Calculated properties

## hydroxylated α-cristobalite SiO₂(101) (single silanols, 4.9 OH/nm²), C atom (in a molecule with no bond to the surface; bonded to 3 H and Si; one of 3 alike) of intact adsorbed trimethyl(pyrrolidino)silane, surface coverage 0.61 nm⁻²
r2SCAN+rVV10 results
d(C–H): 1.09 Å
d(C–Si): 1.86 Å
height h above the top non-H atom of the adsorbate-free slab: 1.8 Å

## bare TiN(100), C atom (bonded to 2 H and 2 C; 3.2 Å above the adsorbate-free surface's top heavy atom) of intact adsorbed butanal, coverage 0.86 per nm²
r2SCAN+rVV10 results
d(C–H): 1.10 Å
minimum bond distance r_min(C–C): 1.52 Å
maximum C–C bond length: 1.53 Å

## hydroxylated (1̄11) surface of monoclinic HfO₂ with 2.3 terminal and 2.3 bridging OH groups per nm², C atom (in C2H5Zn; bonded to 2 H, C and Zn) of the adsorbed product of the step O-H* + ZnEt2 → O-ZnEt* + C2H6, surface coverage 0.76 nm⁻²
r2SCAN+rVV10 results
remark: the product may have lower forms
d(C–H): 1.09 Å
C–C bond length: 1.54 Å
d(C–Zn): 1.94 Å
height h above the top non-H atom of the adsorbate-free slab: 2.0 Å

## Ru(0001) (clean surface), C atom (bonded to H and 2 C, and to Ru of the surface; C-C 1.44 Å, C-surface Ru 2.59 Å) of intact adsorbed PhSH, surface coverage 0.99 nm⁻²
r2SCAN+rVV10 results
remark: at best metastable, as a reacted form is lower
d(C–H): 1.10 Å
height h above the top non-H atom of the adsorbate-free slab: 2.0 Å

## pristine RuAl (110) facet, C atom (bonded to 2 H, C and Ga) of intact adsorbed GaEt3, surface coverage 1.00 nm⁻²
r2SCAN+rVV10 results
remark: partly dissociated, with a bond stretched by over 18%; at best metastable, as a reacted form is lower
d(C–H): 1.10 Å
C–C bond length: 1.52 Å
d(C–Ga): 2.00 Å
height h above the top non-H atom of the adsorbate-free slab: 3.4 Å

## Mo(110) (clean surface), C atom (in C4H10AlO; bonded to H, O and 2 C) of reacted AlMe2(OiPr) (split into C4H10AlO (on Mo) and CH3 (on Mo)), surface coverage 0.89 nm⁻²
r2SCAN+rVV10 results
remark: other products may be lower
d(C–H): 1.10 Å
d(C–O): 1.46 Å
C–C bond length: 1.51 Å
height h above the top non-H atom of the adsorbate-free slab: 3.1 Å

## clean (0001) surface of β-Si₃N₄, C atom (in CH3; bonded to 3 H, and to Si of the surface; one of 3 alike) of reacted GaMe3 (split into Ga (on N) and 3 × CH3 (on Si)), surface coverage 0.67 nm⁻²
r2SCAN+rVV10 results
remark: the surface is metastable, as it has a lower form; other products may be lower
d(C–H): 1.09 Å
C(adsorbate)-Si(surface) bond distance: 1.86 Å
height h above the top non-H atom of the adsorbate-free slab: 1.4 Å

## pristine (0001) facet of α-phase Al₂O₃, C atom (bonded to H, 2 C and Pt, and to Al of the surface) of intact adsorbed Pt(MeCp)Me3, surface coverage 0.73 nm⁻²
r2SCAN+rVV10 results
d(C–H): 1.09 Å
minimum bond distance r_min(C–C): 1.45 Å
maximum C–C bond length: 1.46 Å
d(C–Pt): 2.39 Å
C(adsorbate)-Al(surface) bond distance: 2.20 Å
height h above the top non-H atom of the adsorbate-free slab: 2.5 Å

## Ir(111), with a quarter layer of O in fcc hollows (2×2), C atom (in C6H14NSi; bonded to 3 H and C; one of 4 alike) of reacted SiH3(NiPr2) (split into C6H14NSi (on Ir and O), 2 × H (on Ir) and OH (with O from the slab, with no bond to the surface)), coverage 0.98 per nm²
r2SCAN+rVV10 results
remark: other products may be lower
d(C–H): 1.09 Å
C–C bond length: 1.53 Å
height h above the top non-H atom of the adsorbate-free slab: 2.3 Å

## bare (010) surface of NiSi (space group Pnma, b < a and b < c), C atom (in C2H6Al; bonded to 2 H and Al, and to Si of the surface) of reacted AlMe3 (split into C2H6Al (on Ni and Si) and CH3 (on Si)), surface coverage 0.89 nm⁻²
r2SCAN+rVV10 results
remark: the thin slab distorts; the surface is metastable, as it has a lower form; other products may be lower
d(C–H): 1.09 Å
d(C–Al): 2.00 Å
C(adsorbate)-Si(surface) bond distance: 1.87 Å
height h above the top non-H atom of the adsorbate-free slab: 1.9 Å

## Rh(111) (clean surface), C atom (bonded to H and 2 C, and to 3 Rh of the surface) of intact adsorbed MgCp2, surface coverage 1.01 nm⁻²
r2SCAN+rVV10 results
remark: partly dissociated, with a bond stretched by over 18%; at best metastable, as a reacted form is lower
d(C–H): 1.13 Å
minimum bond distance r_min(C–C): 1.45 Å
maximum C–C bond length: 1.46 Å
shortest C(adsorbate)–Rh(surface) bond length: 2.21 Å
maximum bond length r_max(C–Rh_surf): 2.53 Å
height h above the top non-H atom of the adsorbate-free slab: 1.9 Å

## W(110) (clean surface), C atom (bonded to 3 H and Si; one of 3 alike) of intact adsorbed SiMe3(OMe), surface coverage 0.88 nm⁻²
r2SCAN+rVV10 results
d(C–H): 1.09 Å
d(C–Si): 1.87 Å
height h above the top non-H atom of the adsorbate-free slab: 5.1 Å

## CoSi₂(111) without adsorbates, its outer trilayer consisting of one Co plane between two Si planes, C atom (bonded to H and 2 C; one of 2 alike) of intact adsorbed thiophene, surface coverage 0.91 nm⁻²
r2SCAN+rVV10 results
d(C–H): 1.08 Å
minimum bond distance r_min(C–C): 1.34 Å
maximum C–C bond length: 1.48 Å
height h above the top non-H atom of the adsorbate-free slab: 2.4 Å

## amorphous InGaZnO4 with 6.9 OH per nm², C atom (in C6H17N2OZr; bonded to 3 H and C; one of 2 alike) of the adsorbed product of the step O-Zr(NEtMe)3* + H2O → O-Zr(NEtMe)2(OH)* + HNEtMe (earlier: Zr(NEtMe)4 binds at O-H and loses NEtMe as HNEtMe), coverage 0.86 per nm²
r2SCAN+rVV10 results
remark: one small patch, and a learned potential made the glass; the surface is metastable, as it has a lower form; the product may have lower forms
d(C–H): 1.09 Å
C–C bond length: 1.52 Å
height h above the top non-H atom of the adsorbate-free slab: 2.0 Å

## pristine GaAs (110) facet, C atom (bonded to 3 H and C; one of 2 alike) of intact adsorbed acetylacetone (enol), surface coverage 0.74 nm⁻²
r2SCAN+rVV10 results
d(C–H): 1.09 Å
C–C bond length: 1.49 Å
height h above the top non-H atom of the adsorbate-free slab: 2.3 Å

## gaseous bis(tert-butylimido)bis(dimethylamido)tungsten (W(NtBu)2(NMe2)2), C atom (bonded to 3 H and C; one of 6 alike), molecule in vacuo
r2SCAN+rVV10 results
d(C–H): 1.09 Å
C–C bond length: 1.53 Å

## gaseous bis(tert-butylamino)silane (SiH2(NHtBu)2), C atom (bonded to 3 H and C; one of 6 alike), molecule in vacuo
r2SCAN+rVV10 results
d(C–H): 1.09 Å
C–C bond length: 1.53 Å

## (2×1)-reconstructed Si(100) surface with each dimer atom capped by one H, C atom (in C7H10Ru; bonded to 3 H and C) of the adsorbed product of the step Si-H* + Ru(EtCp)(dmpd) → Si-Ru(EtCp)* + Hdmpd (dmpd = 2,4-dimethylpentadienyl), surface coverage 0.85 nm⁻²
r2SCAN+rVV10 results
remark: the product may have lower forms
d(C–H): 1.09 Å
C–C bond length: 1.52 Å
height h above the top non-H atom of the adsorbate-free slab: 3.0 Å

## gaseous (tert-butylimido)tris(diethylamido)tantalum (Ta(NtBu)(NEt2)3), C atom (bonded to 3 H and C; C-C 1.52 Å; one of 6 alike), molecule in vacuo
r2SCAN+rVV10 results
d(C–H): 1.09 Å

## gaseous methoxo(methyl)bis(methylcyclopentadienyl)zirconium (Zr(MeCp)2Me(OMe)), C atom (bonded to 3 H and O), molecule in vacuo
r2SCAN+rVV10 results
d(C–H): 1.10 Å
d(C–O): 1.39 Å

## hydroxylated (1̄11) face of monoclinic-phase ZrO₂ bearing 4.5 bridging OH groups per square nanometer, C atom (in C2H5S; bonded to 2 H, C and S) of reacted EtSH (split into C2H5S (on Zr) and H (on O)), surface coverage 0.75 nm⁻²
r2SCAN+rVV10 results
remark: other products may be lower
d(C–H): 1.09 Å
C–C bond length: 1.52 Å
d(C–S): 1.83 Å
height h above the top non-H atom of the adsorbate-free slab: 1.7 Å